Simulation summary

When B_P (4-fold site) in Sr₂MnPt₇P₃ (F222, #22) (1 in 6) is calculated with PBEsol+DMFT, the largest lasting magnetic moment of any d shell in the paramagnetic regime is 4.181 μ_B and the largest instantaneous d-electron local moment is 4.252 μ_B.
When Sr₂Au₂Al (Fdd2, #43) is calculated with SevenNet-0 (machine-learned potential), the bulk modulus is 39 GPa.
We ran BEEF-vdW on P substituting for S in Pu2O2S (P-3m1) (1 in 6) (remark: doubtful: it includes the strain energy of another functional's geometry) and found that its substitution energy is 1.61 eV.
When the (100) surface of HgZn4STe4 (Imm2) (8.5 Å film) is calculated with DFT (LDA), the VBM depth below vacuum is 5.53 eV.